Calculated properties

ordered V<sub>3</sub>Mo<sub>0.5</sub>W<sub>1.5</sub> [No. 38], at the lattice parameters of Nb<sub>6</sub>MoW<sub>3</sub>
functional: r2SCAN
remark: without LO-TO splitting
maximum zone-center phonon frequency (no LO-TO splitting): 227 cm-1

CuTiF6 [Fm-3m]
functional: PBEsol
magnetic moment per atom: 0.12 μ_B/atom

ordered Cs<sub>0.5</sub>Rb<sub>0.5</sub>YSe<sub>2</sub> [No. 187]
functional: HSE06
electron effective mass m*: 0.51 m0

zinc monoselenide [No. 156], +1% biaxial strain parallel to (0001)
functional: HSE06
theoretical min. direct gap: 2.365 eV
experiment: unstrained ZnSe (zincblende, F-43m): band gap = 2.71 eV (300 K)

beryllium monosulfide [No. 136], under uniaxial strain of +1% in the [001] direction, other dimensions fixed
functional: LDA (VWN)
theoretical electronic band gap: 3.15 eV
experiment: unstrained BeS (F-43m): band gap = 5.5 eV

LaPt5Al2 [I4/mmm]
functional: PBEsol
E<sub>f</sub>: -0.97 eV per atom

CrYO3 [R-3c, No. 167], cell parameters taken from LaCrO3
functional: rVV10+U
max. atomic spin moment m<sub>s</sub>: 2.753 Bohr magnetons
experiment: unstrained CrYO3 (Pnma): ordered moment = 2.96 μB (for Cr, 4.2 K)

Hf3 O8 Sn1 [No. 12]
functional: PET-OMat-S (machine-learned potential)
cell volume per atom: 12.7 Å3/atom